First-principles data

Q: What does MACE-MPA-0 (machine-learned potential) give for Mo4AgGeC2 in P-6m2?
A: The formation energy is 0.00 eV per atom.

Q: What does WC give for trigonal As2CdCu2Sr in No. 164 (remark: doubtful: it includes the strain energy of another functional's geometry)?
A: The formation energy is -0.41 eV per atom.

Q: What does r2SCAN+rVV10 give for tetragonal Ag5Pt3 in No. 123 (remark: doubtful: it includes the strain energy of another functional's geometry)?
A: The formation energy is 0.00 eV per atom.

Task: estimate the DFT (r2SCAN) result for tetragonal CuFeO3SeSr2 in No. 129 (remark: doubtful: it includes the strain energy of another functional's geometry).
Answer: formation energy -2.06 eV per atom